O migration by the interstitial mechanism in GaAs (zinc-blende, charge 0) was studied in RPA+ on HSE06's orbitals, where its migration barrier in all three dimensions equals 1.67 eV.
A H interstitial defect (H$_{\mathrm{i}}$) in cubic In$_{3}$(PO$_{4}$)$_{2}$ (I$\bar{4}$3d) was studied in DD-RSH-CAM, where its (+/-) level relative to the valence band maximum equals 4.23 eV and its (+/-) level's depth below the conduction band minimum equals 1.47 eV.
triclinic Ca$_{13}$Rh$_{2}$(132) surface (P$\bar{1}$) (top layer 3 Ca (out of Ca$_{13}$Rh$_{2}$), then Ca$_{10}$Rh$_{2}$ (out of Ca$_{13}$Rh$_{2}$) and Ca$_{13}$Rh$_{2}$) was studied in r²SCAN, where its surface formation energy equals 0.61 J/m^2.
Within r²SCAN+U, monoclinic AgFe(SO$_{4}$)$_{2}$(101) surface (C2/m) (top layer O, then O and 2 O) is found to have an average surface stress (f$_{xx}$ + f$_{yy}$)/2 (positive in tension) of 1.2 N/m.
Within r²SCAN with HSE06 band edges, Ta on Mo's site in BaMo4O8(PO4)2 (I-42m) (in the growth that favours it most) is found to have a defect formation energy at mid-gap of 1.28 eV.
Within r²SCAN+rVV10 with HSE06 band edges, S at the O position (S$_{\mathrm{O}}$) in monoclinic LiTlHPO$_{3}$ (C2) (Wyck. 4c, x/a = 0.15, y/b = 0.56, z/c = 0.59) (remark: further charges may be stable) is found to have a zero-phonon energy for electron capture at a centre of charge +1 of 3.92 eV, a Franck-Condon shift d$_{FC}$ for capture of an electron by a center of charge +1 of 1.01 eV, a mean energy of the phonons coupled to electron capture by a center of charge +1 of 48 meV, a classical CC-diagram barrier to nonradiative electron trapping by a defect of charge +1 of 2.08 eV, a luminescence peak if a centre of charge +1 captures an electron radiatively of 2.90 eV and an emission bandwidth at 300 K for electron capture by a center of charge +1 of 0.61 eV.
The (101) surface of Rh2FeSb (I4/mmm) (ending in half a plane of Fe over Rh) was studied in r²SCAN, where its surface formation energy equals 1.47 J/m^2.
Within r²SCAN, orthorhombic YPdSn(100) surface (Pnma) (top layer Y, then PdSn) is found to have a displacement of surface yttrium atoms away from the middle of the slab of -0.35 Å.
A self-trapped hole polaron in perovskite YGaO$_{3}$ (Pnma) was studied in r²SCAN, where its polaron binding energy equals 0.55 eV, its energy level above the valence band maximum equals 1.75 eV and its structural distortion energy ΔE$_{dist}$ equals 1.20 eV.
Sn on Sb's site in SbAsTeSe2 (R3m) was studied in r²SCAN+rVV10 with HSE06 band edges, where its (+/-) level relative to the valence band maximum equals 0.16 eV and its (+/-) level's depth below the conduction band minimum equals 0.32 eV.
Within r²SCAN+rVV10 with HSE06 band edges, O vacancy in TeOF2 (P21) (site 2a at 0.2 0.54 0.94, in the growth that favours it most) (remark: further charges may be stable) is found to have a defect formation energy at mid-gap of 0.97 eV.
Cd vacancy in TlCd(NO2)3 (R3) was studied in r²SCAN with HSE06 band edges (remark: further charges may be stable), where its zero-phonon energy for electron capture at a centre of charge -1 equals 1.84 eV, its Franck-Condon shift d$_{FC}$ for capture of an electron by a center of charge -1 equals 1.32 eV, its mean energy of the phonons coupled to electron capture by a center of charge -1 equals 96 meV and its classical CC-diagram barrier to nonradiative electron trapping by a defect of charge -1 equals 0.05 eV.